First-principles data

## W2ReS3Se3 (space group Cm), sheet, 2 layers
rVV10 results
remark: doubtful
work function: 3.96 eV

## tetragonal C1 Ga2 V6 (101) (space group I4/mmm), 8.8 Å film
SG4 results
work function: 4.22 eV

## trigonal Au2 Cu1 Ni3 Sn6 (10$\bar{1}$0) (space group P$\bar{3}$1m), 6.1 Å film
r2SCAN+rVV10 results
work function: 4.46 eV

## tetragonal Ag2 In1 Zn1 (100) (space group I4/mmm), 6.2 Å film
r2SCAN+SOC results
work function: 4.25 eV

## tetragonal Al3 Mn1 Rh2 (101) (space group P4/mmm), 11.2 Å film
GGA-PBEsol results
work function: 4.20 eV

## Bi1 Mg1 Zn1, free-standing 2D crystal
vdW-DF2 results
work function: 4.60 eV

## As1 Ru6 Ti5, film, in (001) orientation,, about 13 Å thick (on the ordered crystal's own axes)
HSE results
work function: 4.68 eV

## monoclinic Au9 Sn1 (010) (space group C2/m), 8.3 Å film
r²SCAN results
work function: 4.92 eV

## tetragonal Au1 Ba1 Si1 Zn2 (100) (space group I4mm), 6.6 Å film
LDA results
work function: 3.17 eV

## trigonal Co1 Cu1 In3 (11$\bar{2}$0) (space group P3m1), 8.8 Å film
vdW-DF3-opt1 results
work function: 4.51 eV

## Bi2 Pd5 Sr1, film, in (001) orientation,, about 12 Å thick (on the ordered crystal's own axes), with As for the outermost Bi
HSE results
work function: 4.89 eV

## monoclinic Ga2 La3 Ni4 (010) (space group C2/m), 8.4 Å film
r²SCAN results
work function: 3.26 eV